Computed values

nickel(IV) oxide (NiO2), 2D sheet, isotropic in-plane strain of +1.5%
functional: PBEsol
theoretical lowest direct band-gap energy E_dir: 1.495 eV